Task: estimate the r²SCAN result for hexagonal Y3AuIn5 intermetallic in #189.
Answer: C33 119.3 GPa, C44 52.21 GPa, ν_VRH 0.286, longitudinal sound velocity v_l (polycrystalline) 3.867 km/s, polycrystalline shear wave velocity 2.117 km/s and Debye temperature (elastic) 241.7 K

Q: What does r2SCAN+rVV10 give for Ir3WO8 in Immm?
A: The ΔE_f is -1.29 eV per atom.

Q: What does GGA-PBEsol give for Na2CdBr4 in Cmmm?
A: The lowest Γ-point phonon frequency excluding acoustic modes (imaginary reported as negative) is 46.67 cm^-1, the mean high-frequency relative permittivity is 3.229, the strong-absorption onset (α = 10 μm⁻¹) is 4.142 eV, the R(589 nm) is 10.88 %, the RI at 589 nm is 1.984 and the imaginary part of the refractive index at 589 nm is 0.000.

Task: estimate the GGA-PBEsol result for orthorhombic PdFeCo6 intermetallic in #65 (remark: without LO-TO splitting).
Answer: highest optical phonon frequency at Γ 287 cm^-1

Task: estimate the DD-RSH-CAM result for tetragonal C4H12Cl2CoN20 in #104 (at a pressure of 4 GPa).
Answer: maximum site-projected spin moment 0.927 μB

Q: What does rev-vdW-DF2 give for hexagonal WV2S4Se2 in #187 (cell parameters taken from WTa2S4Se2)?
A: The computed E_g is 0.00 eV.

Task: estimate the r2SCAN+rVV10 result for monoclinic Sc3Pd4Zn2 intermetallic in #12.
Answer: atomic volume 16.6 Å3/atom

Q: What does HSE give for tetragonal SmBi2O4Cl in #123?
A: The mean density of states in a window of roughly ±0.2 eV centred on E_F is 0.295 states/eV per atom, the spin polarization near the Fermi level is 100 % and the maximum site-projected spin moment is 4.978 μB.

Task: estimate the r²SCAN result for Fe6SnSi in P4/mmm (spins alternating (100) planes) (remark: doubtful).
Answer: atomic volume 12.8 Å3/atom

Task: estimate the r2SCAN+D3(BJ) result for AsS2 in Pa-3.
Answer: mean density of states in a window of roughly ±0.4 eV centred on E_F 0.659 states/eV per atom and total-energy difference E − E_C2/m 311.1 meV atom⁻¹

Task: estimate the HSE result for tetragonal Ti3V2C3N2 in #139.
Answer: atomic volume 9.2 Å3/atom

Q: What does vdW-DF-C09 give for rhombohedral Ir3CuAl3 intermetallic in #160 (-3.6% biaxial (10-10) strain at constant perpendicular cell length)?
A: The mean density of states in a window of roughly ±0.2 eV centred on E_F is 0.571 states/eV per atom.